{"formula": "MgGa2", "sg": "P63/mmc", "case": "r2SCAN structure", "xc": "HSE06 + Boltzmann transport with a constant relaxation time", "remark": "the same calculation in r2SCAN missed its lab check on Hall coefficients for a constant mean free path", "ordinary weak-field Hall coefficient at 295 K (negative if electron-like) (field along a) [×10⁻¹⁰ m³/C]": -2.75, "ordinary weak-field Hall coefficient at 295 K (negative if electron-like) (field along c) [×10⁻¹⁰ m³/C]": -1.58, "ordinary weak-field Hall coefficient at 295 K (negative if electron-like) (averaged over directions) [×10⁻¹⁰ m³/C]": -2.36}
{"formula": "HfTe3 (hafnium tritelluride)", "sg": "P2_1/m, no. 11", "case": "r2SCAN structure, axes b < a < c", "xc": "LAK + Boltzmann transport with a constant mean free path", "remark": "the same calculation in r2SCAN missed its lab check; without dispersion, so weakly bound layers or chains may lie too far apart; so anisotropic that a polycrystal's value can lie far from the mean; numerically unsure, as it hardly conducts in one direction", "ordinary weak-field Hall coefficient at 295 K (negative if electron-like) (averaged over directions) [×10⁻¹⁰ m³/C]": -18.3}
{"formula": "ScAg4", "sg": "I4/m, no. 87", "case": "r2SCAN structure", "xc": "r2SCAN + Boltzmann transport with a constant relaxation time", "remark": "this method missed its lab check on Hall coefficients for a constant mean free path; a component's sign depends on the scattering that is assumed", "ordinary weak-field Hall coefficient at 295 K (negative if electron-like) (field along a) [×10⁻¹⁰ m³/C]": 1.06, "ordinary weak-field Hall coefficient at 295 K (negative if electron-like) (field along c) [×10⁻¹⁰ m³/C]": -0.816, "ordinary weak-field Hall coefficient at 295 K (negative if electron-like) (averaged over directions) [×10⁻¹⁰ m³/C]": 0.435}
{"formula": "HfVP", "sg": "Pnma, no. 62", "case": "r2SCAN structure, axes b < a < c", "xc": "r2SCAN + Boltzmann transport with a constant relaxation time", "remark": "this method missed its lab check on Hall coefficients for a constant mean free path; a component's sign depends on the scattering that is assumed", "ordinary weak-field Hall coefficient at 295 K (negative if electron-like) (field along a) [×10⁻¹⁰ m³/C]": 0.784, "ordinary weak-field Hall coefficient at 295 K (negative if electron-like) (field along b) [×10⁻¹⁰ m³/C]": -2.66, "ordinary weak-field Hall coefficient at 295 K (negative if electron-like) (field along c) [×10⁻¹⁰ m³/C]": -5.99, "ordinary weak-field Hall coefficient at 295 K (negative if electron-like) (averaged over directions) [×10⁻¹⁰ m³/C]": -2.62}
{"formula": "Ba2Pd5Ge4", "sg": "Cmce, no. 64", "case": "r2SCAN structure, axes c < a < b", "xc": "r2SCAN + spin-orbit coupling + Boltzmann transport with a constant mean free path", "remark": "the same calculation in r2SCAN missed its lab check; so anisotropic that a polycrystal's value can lie far from the mean", "ordinary weak-field Hall coefficient at 295 K (negative if electron-like) (field along a) [×10⁻¹⁰ m³/C]": -1.47, "ordinary weak-field Hall coefficient at 295 K (negative if electron-like) (field along b) [×10⁻¹⁰ m³/C]": 5.01, "ordinary weak-field Hall coefficient at 295 K (negative if electron-like) (field along c) [×10⁻¹⁰ m³/C]": 2.28, "ordinary weak-field Hall coefficient at 295 K (negative if electron-like) (averaged over directions) [×10⁻¹⁰ m³/C]": 1.94}
{"formula": "Nb5Ga3", "sg": "I4/mcm, no. 140", "case": "r2SCAN structure", "xc": "HSE06 + Boltzmann transport with a constant mean free path", "remark": "the same calculation in r2SCAN missed its lab check; a component's sign depends on the scattering that is assumed; may not be converged; so anisotropic that a polycrystal's value can lie far from the mean", "ordinary weak-field Hall coefficient at 295 K (negative if electron-like) (field along a) [×10⁻¹⁰ m³/C]": 2.50, "ordinary weak-field Hall coefficient at 295 K (negative if electron-like) (field along c) [×10⁻¹⁰ m³/C]": 0.474, "ordinary weak-field Hall coefficient at 295 K (negative if electron-like) (averaged over directions) [×10⁻¹⁰ m³/C]": 1.82}
{"formula": "Hf2PdSb3", "sg": "P-4m2, no. 115", "case": "r2SCAN structure", "xc": "PBEsol + Boltzmann transport with a constant mean free path", "remark": "the same calculation in r2SCAN missed its lab check; so anisotropic that a polycrystal's value can lie far from the mean", "ordinary weak-field Hall coefficient at 295 K (negative if electron-like) (field along a) [×10⁻¹⁰ m³/C]": 8.64, "ordinary weak-field Hall coefficient at 295 K (negative if electron-like) (field along c) [×10⁻¹⁰ m³/C]": -1.69, "ordinary weak-field Hall coefficient at 295 K (negative if electron-like) (averaged over directions) [×10⁻¹⁰ m³/C]": 5.20}
{"formula": "TiBe", "sg": "Pm-3m, no. 221", "xc": "RPBE + Boltzmann transport with electron-phonon scattering", "remark": "the same calculation in r2SCAN missed its lab check on Hall coefficients for a constant mean free path", "ordinary weak-field Hall coefficient at 295 K (negative if electron-like) [×10⁻¹⁰ m³/C]": 14.0, "phonon-limited Hall mobility at 295 K [cm²/(V s)]": 58}
{"formula": "TlMo3Te3", "sg": "P6_3/m, no. 176", "case": "r2SCAN structure", "xc": "PBEsol + Boltzmann transport with a constant relaxation time", "remark": "the same calculation in r2SCAN missed its lab check on Hall coefficients for a constant mean free path; without dispersion, so weakly bound layers or chains may lie too far apart; its Fermi surface is small, so slight doping could change this greatly; a component's sign depends on the scattering that is assumed; so anisotropic that a polycrystal's value can lie far from the mean; numerically unsure, as it hardly conducts in one direction", "ordinary weak-field Hall coefficient at 295 K (negative if electron-like) (field along a) [×10⁻¹⁰ m³/C]": 52.0, "ordinary weak-field Hall coefficient at 295 K (negative if electron-like) (field along c) [×10⁻¹⁰ m³/C]": -734, "ordinary weak-field Hall coefficient at 295 K (negative if electron-like) (averaged over directions) [×10⁻¹⁰ m³/C]": -210}
{"formula": "Rh3In2S2 shandite", "case": "r2SCAN structure", "xc": "r2SCAN + Boltzmann transport with a constant relaxation time", "remark": "this method missed its lab check on Hall coefficients for a constant mean free path", "ordinary weak-field Hall coefficient at 295 K (negative if electron-like) (field along a) [×10⁻¹⁰ m³/C]": 6.34, "ordinary weak-field Hall coefficient at 295 K (negative if electron-like) (field along c) [×10⁻¹⁰ m³/C]": 9.33, "ordinary weak-field Hall coefficient at 295 K (negative if electron-like) (averaged over directions) [×10⁻¹⁰ m³/C]": 7.34}
{"formula": "LuPb3", "sg": "Pm-3m", "case": "r2SCAN structure", "xc": "PBEsol + Boltzmann transport with a constant relaxation time", "remark": "the same calculation in r2SCAN missed its lab check on Hall coefficients for a constant mean free path", "ordinary weak-field Hall coefficient at 295 K (negative if electron-like) [×10⁻¹⁰ m³/C]": 1.27}
{"formula": "Zr3O", "sg": "R32, no. 155", "case": "r2SCAN structure", "xc": "LAK + Boltzmann transport with a constant mean free path", "remark": "the same calculation in r2SCAN missed its lab check; so anisotropic that a polycrystal's value can lie far from the mean", "ordinary weak-field Hall coefficient at 295 K (negative if electron-like) (field along a) [×10⁻¹⁰ m³/C]": -8.12, "ordinary weak-field Hall coefficient at 295 K (negative if electron-like) (field along c) [×10⁻¹⁰ m³/C]": -7.61, "ordinary weak-field Hall coefficient at 295 K (negative if electron-like) (averaged over directions) [×10⁻¹⁰ m³/C]": -7.95}
{"formula": "Ni5Ga3Sn2", "sg": "Cmcm, no. 63", "case": "r2SCAN structure, axes a < c < b", "xc": "r2SCAN + spin-orbit coupling + Boltzmann transport with a constant mean free path", "remark": "the same calculation in r2SCAN missed its lab check; so anisotropic that a polycrystal's value can lie far from the mean", "ordinary weak-field Hall coefficient at 295 K (negative if electron-like) (field along a) [×10⁻¹⁰ m³/C]": 3.17, "ordinary weak-field Hall coefficient at 295 K (negative if electron-like) (field along b) [×10⁻¹⁰ m³/C]": 0.035, "ordinary weak-field Hall coefficient at 295 K (negative if electron-like) (field along c) [×10⁻¹⁰ m³/C]": 0.246, "ordinary weak-field Hall coefficient at 295 K (negative if electron-like) (averaged over directions) [×10⁻¹⁰ m³/C]": 1.15}
{"formula": "CsCl-type ScAu", "case": "r2SCAN structure", "xc": "r2SCAN + Boltzmann transport with a constant mean free path", "remark": "this method missed its lab check; the lattice has imaginary phonons at 295 K in one or more functionals", "ordinary weak-field Hall coefficient at 295 K (negative if electron-like) [×10⁻¹⁰ m³/C]": 0.582}
{"formula": "LiPdGa2", "sg": "Fm-3m, no. 225", "case": "r2SCAN structure", "xc": "LAK + Boltzmann transport with a constant relaxation time", "remark": "the same calculation in r2SCAN missed its lab check on Hall coefficients for a constant mean free path", "ordinary weak-field Hall coefficient at 295 K (negative if electron-like) [×10⁻¹⁰ m³/C]": 1.46}
{"formula": "TiSi2-type titanium digermanide", "case": "axes a < b < c", "xc": "r2SCAN + Boltzmann transport with electron-phonon scattering", "remark": "this method missed its lab check on Hall coefficients for a constant mean free path", "ordinary weak-field Hall coefficient at 295 K (negative if electron-like) (field along a) [×10⁻¹⁰ m³/C]": -0.399, "ordinary weak-field Hall coefficient at 295 K (negative if electron-like) (field along b) [×10⁻¹⁰ m³/C]": -1.13, "ordinary weak-field Hall coefficient at 295 K (negative if electron-like) (field along c) [×10⁻¹⁰ m³/C]": -0.997, "ordinary weak-field Hall coefficient at 295 K (negative if electron-like) (averaged over directions) [×10⁻¹⁰ m³/C]": -0.840, "phonon-limited Hall mobility at 295 K (from the means over directions) [cm²/(V s)]": 6.1}